First-principles data

compound & symmetry & case & functional & result & lab value \\
\hline
W₃MoTe₈ & Pm, monoclinic & at 2 GPa & PBE+D3(BJ) & lattice parameter a 6.254 Å; unit-cell parameter b 3.467 Å; unit-cell edge length c 13.12 Å; crystallographic density Dx 9.742 g/cm^3; average nearest-neighbor distance ⟨dNN⟩ 2.730 Å; shortest center-to-vertex distance in the W coordination polyhedron 2.704 Å & - \\
CdHgIn2Al2O8 & Pm & -0.8% biaxial strain in the (001) plane & GGA-PBE & mean atomic volume 12.7 Å^3/atom & - \\
GeSiO4 & C2221 & -1% uniaxial strain along [001] & GLLB-SC & effective mass of electrons 0.58 mₑ & - \\
BaHfO₂ & R3m, rhombohedral & - & LDA & average Fermi velocity 2.023 10⁵ m/s & - \\
CaSm & R3̄m, rhombohedral & - & GGA-PBEsol & density of states within about 0.2 eV of the Fermi energy 5.015 states/eV per atom; average Fermi velocity 0.765 10⁵ m/s; spin polarization near EF 81.39 %; largest on-site spin moment 5.893 Bohr magnetons & - \\
In₅YN₆ & P31m, trigonal & - & HSE & calculated minimum direct energy gap 1.430 eV & - \\
Li₃Bi & P6₃/mmc, hexagonal & -1.6% uniaxial strain along [0001] & GGA-PBE & lattice parameter a 4.790 Å; unit-cell edge length c 8.374 Å; crystallographic density Dx 4.586 g/cm^3; average nearest-neighbor distance ⟨dNN⟩ 2.742 Å; shortest center-to-vertex distance in the Li coordination polyhedron 2.718 Å; longest Li–X distance (X = first-shell neighbor) 3.132 Å & unstrained Li3Bi (Fm-3m): density 5.06 g/cm³ \\
Cr₇AgO₁₂ & Im3̄, cubic & - & r²SCAN & largest on-site spin moment 2.990 Bohr magnetons & - \\
MnFeCo2Ni4 & Pmm2 & +4.5% shear strain between [010] and [001] & vdW-DF-cx & net magnetization 1.34 μB/atom & - \\
tetragonal GeS₂ & I4̄2d, tetragonal & -1.5% biaxial strain in the (110) plane & GGA-PBEsol & effective mass of electrons 0.79 mₑ & - \\
CoPtPd₂Si₄ & Pm, monoclinic & +0.75% uniaxial strain along [001] & MACE-MPA-0 (machine-learned potential) & ΔE vs. the undeformed cell 0.348 meV atom⁻¹; axial stress under uniaxial loading (tensile positive) 1.062 GPa & - \\
Br₂Cl₃F₃ & Cm, monoclinic & - & PBE+D3(BJ) & shortest center-to-vertex distance in the Br coordination polyhedron 1.918 Å; longest Br–X distance (X = first-shell neighbor) 2.207 Å & - \\
Sr3VMnO8 & R3m & - & PET-OMat-S (machine-learned potential) & mean atomic volume 14.5 Å^3/atom & - \\
HgZnS₂ & P3m1, trigonal & - & GGA-PBEsol & mean atomic volume 22.2 Å^3/atom & - \\
Hg2Cd2S3Se & P3m1 & - & Stillinger-Weber (force field) & lowest Γ-point phonon frequency excluding acoustic modes (imaginary reported as negative) 23.70 cm^-1 & - \\
AgInO₂ & R3̄m, rhombohedral & - & GGA-PBE & formation energy -0.87 eV atom⁻¹ & - \\